At the DFT-r2SCAN level, CoHfSi₂(001) surface (No. 63) (5.8 Å thick film) shows a mean NN distance of 2.357 angstrom, a slab thickness between the outermost nuclei of 4.113 angstrom and a minimum atomic pair distance r_min of 2.179 angstrom.